zinc-blende SiGe was studied in r²SCAN, where its mean atomic volume equals 21.3 Å³/atom.